First-principles data

formula  space group  theory  volume [Å³ per atom]
Al1 Ru5 Ti4  P4/mmm  PET-OMat-S (machine-learned potential)  14.4